Compound  Case  Functional  Shortest Zr-O distance (center to ligand) [Å]  Longest Zr-O distance (center to ligand) [Å]  Zr-S distance [Å]  Smallest O-Zr-O angle [degrees]  Largest O-Zr-O angle [degrees]  Smallest O-Zr-S angle [degrees]
gaseous Zr(OMe)4(SMe2)  name: (dimethyl sulfide)tetramethoxozirconium  ωB97X-D3(BJ)  1.935  1.985  2.839  98  118  78